Simulation summary

crystal  space group  system  experiment  method  result
ZnGa2SiN4  #121  -  -  r2SCAN  hole effective mass in the heaviest direction 1.83 m_0; splitting between the top two valence bands at the VBM 0.99 eV; minimum interband spacing to the next-higher band over near-edge electron states 0.85 eV; minimum VB1–VB2 splitting over states near the VBM 0.09 eV; energy separation between the CBM and the opposite-spin conduction band edge 0.00 eV; magnitude of the exchange splitting of the valence band edge 0.00 eV
Be7NbO9F  #3  -  -  r2SCAN  formation energy from the elements -2.98 eV atom⁻¹
monoclinic copper germanium sulfide  #9  -  -  the Wannier-Mott model (on r2SCAN's masses and permittivity)  a_exc (Wannier-Mott) 52.6 Å; exciton binding energy E_b (Wannier–Mott model) 0.013 eV
La3CdCl3  #221  -  -  r2SCAN+rVV10  mass density 4.75 g/cm³; cohesive energy 4.25 eV atom⁻¹; D(E_F) 0.20 per eV per atom
Cs3Rh6Bi2As4  #139  -  -  r2SCAN, from the Fermi surface  ⟨ω_p⟩ 3.03 eV
ScMgCd2  Fm-3m  -  -  r2SCAN  atomic volume 20.9 Å³ per atom
CaPbTi2O6  #146  -  -  G0W0 from r2SCAN (with r2SCAN's spin-orbit coupling added)  computed smallest direct gap from G0W0 with spin-orbit coupling 3.99 eV; computed offset of the smallest direct gap above the band gap in G0W0 with SOC 0.14 eV
LaBiNb2O8  #5  -  -  G0W0 with spin-orbit coupling  computed band gap 4.19 eV
Lu2SnC  P63/mmc  -  -  a learned potential, Reuss's bound at 300 K, on a structure that the potential relaxed and DFT didn't  MLIP-predicted bulk modulus (Reuss average) at 300 K 90.7 GPa
Na2SrSbH  #140  start: r²SCAN  -  G0W0 from r2SCAN  G0W0-corrected r2SCAN minimum direct band gap 1.68 eV; offset of the smallest direct gap above the band gap in G0W0 starting from r2SCAN 0.23 eV
Ir2ZrSi  #194  -  -  r2SCAN  formation energy from the elements -0.92 eV atom⁻¹
NaYPt2Sb2  #194  -  -  r2SCAN  formation energy from the elements -0.85 eV atom⁻¹
TlLu2CuTe4  #160  -  -  HSE06  computed direct gap E_g^dir 1.67 eV
Na2NiP  P63/mmc  -  -  r2SCAN  mass density 2.37 g/cm³; cohesive energy 2.89 eV atom⁻¹; D(E_F) 0.596 per eV per atom
SrCdBi2  I4/mmm  -  -  r2SCAN+rVV10  formation energy from the elements -0.59 eV atom⁻¹
PbGa2GeS6  #1  -  -  r2SCAN+rVV10  atomic volume 23.3 Å³ per atom
Zn2GaAsTe2  #44  -  -  r2SCAN+rVV10  mass density 5.60 g/cm³; energy relative to competing phases 61 meV/atom; cohesive energy 2.85 eV atom⁻¹
alpha-thorium disilicide  -  -  -  linear response in PBEsol  EPC constant λ 0.60
CaSnN2  R-3m  -  -  r2SCAN, averaged at 300 K  mean hole effective mass m_h* 0.779 m_0
sodium hexafluoroantimonate  #148  -  -  r2SCAN  net magnetic moment μ 0.00 Bohr magnetons per atom
indium fluoride  #167  -  band gap 8.2 eV  HSE06  computed direct gap E_g^dir 6.51 eV
Rb2HgSe2  #55  -  -  r2SCAN, of the electrons alone  linear birefringence 0.405; refr. index 1.987
Rb4BaAs2Se  #140  -  -  HSE06  computed band gap 1.07 eV
RuGe  #221  -  -  r2SCAN  mass density 10.58 g/cm³; energy relative to competing phases 59 meV/atom; cohesive energy 5.29 eV atom⁻¹; D(E_F) 0.20 per eV per atom